First-principles data

plutonium(III) fluoride [P6_3/mmc] | r2SCAN (remark: the magnetic order is undecided) | magnetic moment per atom 1.25 Bohr magnetons per atom
cesium aluminum telluride CsAlTe2 [C2/c] | r2SCAN+rVV10 | magnetic moment per atom 0.00 Bohr magnetons per atom
BaFeF4 [Cmc21] | r2SCAN+rVV10 | magnetic moment per atom 0.00 Bohr magnetons per atom
CdMnCr4Se8 [F-43m] | r2SCAN | magnetic moment per atom 1.21 Bohr magnetons per atom
La-Pt-Cu compound LaPtCu [P6_3/mmc] | r2SCAN | magnetic moment per atom 0.00 Bohr magnetons per atom
rubidium hexafluorobismuthate [Fm-3m] | r2SCAN | magnetic moment per atom 0.00 Bohr magnetons per atom
lithium manganese nitride LiMn4N4 [I4/m] | r2SCAN | magnetic moment per atom 0.00 Bohr magnetons per atom
strontium mercury selenide SrHgSe2 [R-3m] | r2SCAN | magnetic moment per atom 0.00 Bohr magnetons per atom
sodium lanthanum sulfide NaLa5S8 [I-4] | r2SCAN | magnetic moment per atom 0.00 Bohr magnetons per atom
chromium gallium silicide Cr5GaSi2 [I4/mcm] | r2SCAN (remark: the magnetic order is undecided) | magnetic moment per atom 0.15 Bohr magnetons per atom
Li3MnO2F2 [Cmmm] | r2SCAN+U | magnetic moment per atom 0.00 Bohr magnetons per atom
Nb3InH [Ama2] | r2SCAN | magnetic moment per atom 0.00 Bohr magnetons per atom